DFT results

| compound | symmetry | theory | Drude plasma frequency [eV] | r.m.s. Fermi speed [×10⁵ m/s] | ρλ [×10⁻¹⁶ Ω m²] | minimum plasma frequency [eV] | maximum plasma frequency [eV] | ρλ along the most favorable axis [×10⁻¹⁶ Ω m²] |
|---|---|---|---|---|---|---|---|---|
| Ni3Al2 | P63/mmc, No. 194 | r2SCAN | 2.30 | 3.33 | 34.9 | 2.11 | 2.64 | 30.7 |
| Y6GaTe3Se2 | C2/m, No. 12 | r²SCAN+rVV10 | 3.67 | 5.96 | 22.5 | 2.89 | 4.02 | 18.4 |